Calculated properties

[DFT-PBE] NaCl-type hafnium carbide, (110) in-plane biaxial strain of +3%, no out-of-plane cell relaxation: softest optical mode frequency at q = 0 (negative if unstable) = 351.6 cm-1